Calculated properties

r²SCAN gives Li5In2Al2 (P-3m1) a calculated band gap Eg of 0.00 eV.

r²SCAN predicts that orthorhombic Li3H2F (Cmc21) has a calculated band gap Eg of 4.92 eV.

r²SCAN gives tetragonal LaGeSi (I-4m2) a calculated band gap Eg of 0.00 eV.

r²SCAN predicts that tetragonal Bi2PdBa (P4/nmm) has a calculated band gap Eg of 0.00 eV.

HSE06 predicts that rhombohedral Bi2PbPo2S2 (R-3m) has a calculated band gap Eg of 0.48 eV.

HSE06 predicts that orthorhombic ScHgO2F (Pmmm) has a calculated band gap Eg of 3.94 eV.

r²SCAN predicts that TlLa2F7 (Immm) has a calculated band gap Eg of 4.61 eV.

r²SCAN predicts that tetragonal Cu2SrP4 (I4/mmm) has a calculated band gap Eg of 0.00 eV.

HSE06 predicts that orthorhombic CaLi4N3H3 (Imm2) has a calculated band gap Eg of 3.71 eV.

HSE06 gives zinc-blende MgSe a calculated band gap Eg of 3.62 eV. In experiments on it, the band gap is 4.05 eV (zinc blende, 300 K).

HSE06 predicts that trigonal Hg2O (P3121) has a calculated band gap Eg of 0.67 eV.

r²SCAN predicts that orthorhombic NbTiYO6 (P212121) has a calculated band gap Eg of 3.58 eV.

HSE06 with spin-orbit coupling gives chalcopyrite ZnGeAs2 a calculated band gap Eg of 1.03 eV. In experiments on ZnGeAs2 (I-42d), the band gap is 1.15 eV.

G0W0 with spin-orbit coupling predicts that cubic TlRbBr2 (Fm-3m) has a calculated band gap Eg of 5.03 eV.

HSE06 predicts that Er4Hf3O12 (P-1) (remark: 4f levels left out) has a calculated band gap Eg of 6.25 eV.

r²SCAN predicts that orthorhombic Ga3Mg2Li (Cmmm) has a calculated band gap Eg of 0.00 eV.

GW (G₀W₀@r2SCAN) gives cubic Sn7HfBa8O24 (Pm-3m) (start: r²SCAN) a calculated band gap Eg of 3.70 eV.

HSE06 predicts that tetragonal AuKTe2 (P4/mbm) has a calculated band gap Eg of 1.21 eV.

vdW-DF-cx gives orthorhombic BiSb (Amm2) a calculated band gap Eg of 0.00 eV.

HSE06 gives orthorhombic RbF3 (Ibam) a calculated band gap Eg of 4.43 eV.

HSE06 predicts that orthorhombic In3P2SCl (Pmn21) has a calculated band gap Eg of 1.75 eV.

r²SCAN predicts that WRe2B (Cmcm) has a calculated band gap Eg of 0.00 eV.

PBEsol predicts that tetragonal ScLiSiAs (P4/nmm) has a calculated band gap Eg of 0.00 eV.

HSE06 gives tetragonal LaSbTe (P4/nmm) a calculated band gap Eg of 0.00 eV.